Calculations on RbRaUO4 in I4mm with DFT-HSE06 yield a calculated E$_g$^dir of 3.70 eV.

Calculations on In$_6$PoO$_{12}$ in R$\bar{3}$, No. 148 with DFT-HSE06 yield a calculated E$_g$^dir of 2.00 eV, a calculated band gap in the presence of spin-orbit coupling of 2.02 eV and a calculated E$_g$^dir (with SOC) of 2.02 eV.

With DFT-HSE06, we obtain for Rb2InCrI6 in I4/m a calculated E$_g$^dir of 0.34 eV.

With r²SCAN+rVV10, we obtain for Sn$_2$Cs$_2$O$_3$ in I2$_1$3, No. 199 a calculated E$_g$^dir of 1.71 eV and a calculated band gap in the presence of spin-orbit coupling of 1.60 eV.

Calculations on RhHgAg$_2$F$_8$ in P2/m, No. 10 with DFT-HSE06 yield a calculated E$_g$^dir of 0.30 eV.

Calculations on CsAcSnS3 in P21/m with DFT-HSE06 yield a calculated E$_g$^dir of 1.81 eV, a calculated band gap in the presence of spin-orbit coupling of 1.64 eV and a calculated E$_g$^dir (with SOC) of 1.79 eV.

With DFT-HSE06, we obtain for C$_{15}$H$_{13}$BrN$_2$ in P$\bar{1}$, No. 2 a calculated E$_g$^dir of 3.94 eV and a calculated band gap in the presence of spin-orbit coupling of 3.94 eV.

With DFT-HSE06, we obtain for AlNiBi$_2$O$_6$ in R3, No. 146 a calculated E$_g$^dir of 1.18 eV and a calculated band gap in the presence of spin-orbit coupling of 0.93 eV.

With DFT-HSE06, we obtain for AcBaPSe in R3m, No. 160 a calculated E$_g$^dir of 1.65 eV, a calculated band gap in the presence of spin-orbit coupling of 1.51 eV and a calculated E$_g$^dir (with SOC) of 1.57 eV.

Calculations on PuNp$_2$Ba$_3$O$_9$ in C2/m, No. 12 with DFT-HSE06 yield a calculated E$_g$^dir of 2.85 eV.

With DFT-HSE06, we obtain for Tl$_2$Se$_3$ in C2/c, No. 15 a calculated E$_g$^dir of 1.29 eV, a calculated band gap in the presence of spin-orbit coupling of 0.98 eV and a calculated E$_g$^dir (with SOC) of 1.16 eV.

Calculations on Pu$_2$BaK$_2$O$_7$ in I4/mmm, No. 139 with DFT-HSE06 yield a calculated E$_g$^dir of 2.69 eV.

Calculations on MnZnLa$_2$O$_6$ in R$\bar{3}$, No. 148 with DFT-HSE06 yield a calculated E$_g$^dir of 3.59 eV.

With DFT-HSE06, we obtain for OsRb$_3$Br$_2$F$_6$ in P$\bar{3}$m1, No. 164 a calculated E$_g$^dir of 2.82 eV.

Calculations on Sc$_2$Gd$_2$BaO$_7$ in P4$_2$/mnm, No. 136 with DFT-HSE06 yield a calculated E$_g$^dir of 5.35 eV.

With DFT-HSE06, we obtain for CaSr$_2$AsN in Imma, No. 74 a calculated E$_g$^dir of 1.11 eV and a calculated band gap in the presence of spin-orbit coupling of 1.11 eV.

With r²SCAN+U+rVV10, we obtain for Fe2CrCl8 in Cm a calculated E$_g$^dir of 0.89 eV.

Calculations on C20H18N4O12S2 in P-1 with DFT-HSE06 yield a calculated E$_g$^dir of 3.46 eV and a calculated band gap in the presence of spin-orbit coupling of 3.46 eV.

Calculations on ErTbNCl$_3$ in C2/m, No. 12 with DFT-HSE06 (remark: 4f levels left out) yield a calculated E$_g$^dir of 3.85 eV.

With DFT-HSE06, we obtain for CsGaS$_2$O$_8$ in P$\bar{3}$, No. 147 a calculated E$_g$^dir of 7.17 eV and a calculated band gap in the presence of spin-orbit coupling of 7.02 eV.

Calculations on Rh$_2$PbNa$_2$O$_6$ in C2/m, No. 12 with DFT-HSE06 yield a calculated E$_g$^dir of 2.68 eV, a calculated band gap in the presence of spin-orbit coupling of 2.25 eV and a calculated E$_g$^dir (with SOC) of 2.66 eV.

With r²SCAN+rVV10, we obtain for C$_6$H$_{14}$Cl$_2$N$_2$O$_2$Zn in P$\bar{1}$, No. 2 a calculated E$_g$^dir of 4.71 eV.

Calculations on VNa$_3$K$_3$Br$_8$ in R$\bar{3}$m, No. 166 with DFT-HSE06 yield a calculated E$_g$^dir of 4.10 eV.

With DFT-HSE06, we obtain for CsGaThS4 in P21/m a calculated E$_g$^dir of 3.28 eV, a calculated band gap in the presence of spin-orbit coupling of 3.05 eV and a calculated E$_g$^dir (with SOC) of 3.28 eV.

Calculations on UBi$_2$Rb$_3$Te$_6$ in C2/m, No. 12 with DFT-HSE06 yield a calculated E$_g$^dir of 1.52 eV.

Calculations on RbCeAuS3 in Cmcm with DFT-HSE06 yield a calculated E$_g$^dir of 1.91 eV, a calculated band gap in the presence of spin-orbit coupling of 1.60 eV and a calculated E$_g$^dir (with SOC) of 1.73 eV.

Calculations on C$_{12}$H$_{18}$Fe$_3$N$_4$O$_{18}$ in P$\bar{1}$, No. 2 with DFT-HSE06 yield a calculated E$_g$^dir of 1.56 eV.

With DFT-HSE06, we obtain for C7H10N2O2 in P-1 a calculated E$_g$^dir of 4.65 eV and a calculated band gap in the presence of spin-orbit coupling of 4.62 eV.

Calculations on NpSr$_2$K$_3$O$_6$ in C2/m, No. 12 with DFT-HSE06 yield a calculated E$_g$^dir of 3.23 eV.

With DFT-HSE06, we obtain for PuNiAcS$_4$ in P$\bar{1}$, No. 2 a calculated E$_g$^dir of 1.31 eV.

With DFT-HSE06, we obtain for HgNa$_6$F$_8$ in Fm$\bar{3}$m, No. 225 a calculated E$_g$^dir of 5.00 eV, a calculated band gap in the presence of spin-orbit coupling of 4.91 eV and a calculated E$_g$^dir (with SOC) of 4.91 eV.

With DFT-HSE06, we obtain for Mn$_2$NaFr$_3$Cl$_8$ in P$\bar{3}$m1, No. 164 a calculated E$_g$^dir of 5.29 eV and a calculated band gap in the presence of spin-orbit coupling of 5.26 eV.